formula & symmetry & case & theory & remark & result \\
\hline
MnGa$_{2}$Al$_{6}$ & P$\bar{6}$2m & +2% uniaxial strain along [0001], other dimensions held & r2SCAN+rVV10 & - & energy relative to the unstrained cell 2.715 meV/atom; uniaxial stress, positive in tension 2.624 GPa \\
Ir6LiAl5 & Cmmm & +1.5% uniaxial strain along [001], other dimensions held & r²SCAN & doubtful & energy relative to the unstrained cell 3.618 meV/atom \\
HfPd$_{8}$ & I4/mmm & +1% uniaxial strain along [001] & PET-OMat-S (machine-learned potential) & - & energy relative to the unstrained cell 0.373 meV/atom; uniaxial stress, positive in tension 0.796 GPa \\
KTlCl4 & I41/a & +3% biaxial strain in the (100) plane & r²SCAN & - & energy relative to the unstrained cell 2.659 meV/atom; mean in-plane stress, positive in tension 0.530 GPa \\
PbSnMgTe3 & Imm2 & +3% biaxial strain in the (100) plane & r²SCAN & - & energy relative to the unstrained cell 13.59 meV/atom; mean in-plane stress, positive in tension 2.204 GPa \\
TaNb2Ni2Al7 & Cm & +2% biaxial strain in the (100) plane & MACE-MPA-0 (machine-learned potential) & - & energy relative to the unstrained cell 10.85 meV/atom; mean in-plane stress, positive in tension 5.496 GPa \\
NaInO2 & R-3m & -2.4% uniaxial strain along [1-100] & SevenNet-l3i5 (machine-learned potential) & - & energy relative to the unstrained cell 3.938 meV/atom; uniaxial stress, positive in tension -4.054 GPa \\
TiCuB & P$\bar{3}$m1 & +3% biaxial strain in the (0001) plane & PET-MAD-S 1.6 (machine-learned potential) & - & energy relative to the unstrained cell 16.82 meV/atom; mean in-plane stress, positive in tension 7.439 GPa \\
zirconium pentatelluride (ZrTe$_{5}$) & Cmcm & -0.75% uniaxial strain along [001] & r2SCAN+D3(BJ) & - & energy relative to the unstrained cell 0.418 meV/atom; uniaxial stress, positive in tension -0.495 GPa \\
kesterite-type CZTSe & - & +0.75% biaxial strain in the (110) plane & SG4 & - & energy relative to the unstrained cell 0.787 meV/atom; mean in-plane stress, positive in tension 0.802 GPa \\
PbGeSeO6 & P312 & -1.5% uniaxial strain along [0001] & LDA & - & energy relative to the unstrained cell 1.248 meV/atom; uniaxial stress, positive in tension -1.827 GPa \\
Ta$_{7}$Cu$_{6}$ & R$\bar{3}$m & +1.5% biaxial strain in the (0001) plane & ADP (force field) & - & energy relative to the unstrained cell 5.844 meV/atom; mean in-plane stress, positive in tension 3.978 GPa \\
Ga$_{3}$Al$_{3}$P$_{4}$N$_{2}$ & P3m1 & -3.6% biaxial strain in the (11-20) plane, other dimensions held & GGA-PBEsol & - & energy relative to the unstrained cell 38.28 meV/atom; mean in-plane stress, positive in tension -10.89 GPa \\
C$_{14}$H$_{12}$N$_{2}$O$_{4}$ & P$\bar{1}$ & +0.8% biaxial strain in the (001) plane & PET-OMAD-S+D3(BJ) (machine-learned potential) & - & energy relative to the unstrained cell 0.060 meV/atom; mean in-plane stress, positive in tension 0.095 GPa \\
Ga2Al2BAs5 & R3m & -3.6% uniaxial strain along [0001], other dimensions held & GGA-PBEsol & - & energy relative to the unstrained cell 14.87 meV/atom; uniaxial stress, positive in tension -6.407 GPa \\
Rb2Ag2HfTe4 & C2/m & +2% biaxial strain in the (001) plane, other dimensions held & PET-OMat-S (machine-learned potential) & - & energy relative to the unstrained cell 5.256 meV/atom; mean in-plane stress, positive in tension 1.239 GPa \\